crystal	case	method	remark	q(E_F = E_VBM), Si [e]	charge state of lowest formation energy at the Si conduction band minimum [e]
nitrogen vacancy near the Si3N4/Si(111) interface	0.8 Å into the amorphous Si3N4 from interface 1, at a site bonded to 3 Si	TASK	one site in one model; shallow levels aren't counted	1	-1
near-interface V_O in a ZrO2/SiO2/Si(001) heterostructure	0.8 Å into the amorphous SiO2 from interface 3, the second interface of SiO2 with ZrO2, at a site bonded to 1 Si + 2 Zr	r2SCAN meta-GGA	one site in one model; shallow levels aren't counted; a nearby site is lower; a lower state of another sort isn't counted	2	0.00
Si vacancy defect near the (001) Si/Si4O5N2 interface	3.4 Å into the Si from interface 1, at a site bonded to 4 Si	r2SCAN meta-GGA	one site in one model; shallow levels aren't counted; a nearby site is lower; a lower state of another sort isn't counted; a broken-symmetry spin state	0.00	-1